Calculated properties

| Crystal | Method | Remark | Segregation energy from the energetically most favorable site in bulk tungsten (negative if exothermic) [eV] |
|---|---|---|---|
| C diffusion along the Σ5 (310)[001] symmetric tilt grain boundary in bcc W | RPBE | the same calculation in r2SCAN missed its lab check | -2.59 |